When a (10-10) film of Ca6AuSb2 (about 14 Å thick (on the ordered crystal's own axes), with Sr for the outermost Ca) is calculated with r2SCAN meta-GGA, the calculated band gap is 0.00 eV.

We ran DFT (PBEsol) on the Cu_Pt defect in B2CaPdPt6Sr2 in C2/m, monoclinic (substitution level 1/18) and found that its substitution energy is 1.14 eV.

We ran HISS on Al6CoCu3(11-20) surface in P3m1, trigonal (film thickness 4.1 Å) and found that its density of states within about 0.2 eV of the Fermi level is 0.369 states/eV per atom.

When BFS in P21/m, monoclinic is calculated with HSE06+D3(BJ), the calculated widest gap near the Fermi level is 4.099 eV and the calculated gap between filled and empty levels is 4.099 eV.